Crystal & Space group & Case & Theory & Work function φ [eV] \\
\hline
HfZr4N & C2/c & (111) surface & DFT (r2SCAN) & 3.57 \\
Y3Sb2Te & Immm & (103) surface & r²SCAN+rVV10 & 3.30 \\
TaGe(210) surface & Pnma, orthorhombic & - & DFT (r2SCAN) & 4.41 \\
VNi2P3 & Pnma & (021) surface, no spin & DFT (r2SCAN) & 5.05 \\
HfAg(001) surface & P4/nmm, tetragonal & - & DFT (r2SCAN) & 4.16 \\
Gd2PtAl6Si4(10-14) surface & R-3m, rhombohedral & - & DFT (r2SCAN) & 4.20 \\
Sc9Cd3O2(01-11) surface & P-3m1, trigonal & - & DFT (r2SCAN) & 3.46 \\
HfZn3(11-20) surface & P63/mmc, hexagonal & - & r²SCAN+rVV10 & 4.50 \\
Hf2Zn & I4/mmm & (116) surface & DFT (r2SCAN) & 3.57 \\
YRhGe2(131) surface & Cmcm, orthorhombic & - & DFT (r2SCAN) & 4.20 \\
MgZr2(10-11) surface & R-3m, rhombohedral & - & r²SCAN+rVV10 & 3.83 \\
In8Se & I4/mmm & (210) surface & r²SCAN+rVV10 & 4.13 \\
CsCl-type CaPd(211) surface & - & - & DFT (r2SCAN) & 2.82 \\
Sc6In2O(110) surface & Fm-3m, cubic & - & DFT (r2SCAN) & 3.43 \\
MnFeB(110) surface & C2/m, monoclinic & - & DFT (r2SCAN) & 4.81 \\
Sc4OsPt3(214) surface & P4/mmm, tetragonal & - & DFT (r2SCAN) & 3.50 \\
HfZr5N6(131) surface & C2/m, monoclinic & - & DFT (r2SCAN) & 2.15 \\
YPd2Ge(101) surface & Pnma, orthorhombic & - & DFT (r2SCAN) & 3.18 \\
LaPt2B(10-11) surface & P6222, hexagonal & - & DFT (r2SCAN) & 2.60 \\
Sc5Ga2Sb(114) surface & I4/mcm, tetragonal & - & r²SCAN+rVV10 & 3.70 \\
W5N6 & P63/mcm & (11-24) surface & r²SCAN+rVV10 & 4.33 \\
La2Cu2Al(101) surface & C2/c, monoclinic & - & DFT (r2SCAN) & 3.19 \\
V2AlB6(30-32) surface & P6/mmm, hexagonal & - & DFT (r2SCAN) & 4.51 \\
SrAg4Cd(11-20) surface & P-6m2, hexagonal & - & DFT (r2SCAN) & 3.64 \\
Fe7Ge(112) surface & I4/mmm, tetragonal & - & DFT (r2SCAN) & 4.14 \\
UNi4Pt(100) surface & F-43m, cubic & - & DFT (r2SCAN) & 4.70 \\
CrB-type ZrAl & Cmcm & (130) surface & r²SCAN+rVV10 & 4.17 \\
SrPd4As2(211) surface & P42/mnm, tetragonal & - & DFT (r2SCAN) & 4.02 \\
TaRh2 & Pnma & (001) surface & DFT (r2SCAN) & 4.23 \\
ScNi2Al(110) surface & Fm-3m, cubic & without spin polarization & r²SCAN+rVV10 & 4.02 \\
Sr2N(0001) surface & R-3m, rhombohedral & - & r²SCAN+rVV10 & 3.39 \\
NiIr3(111) surface & I4/mmm, tetragonal & - & DFT (r2SCAN) & 5.05 \\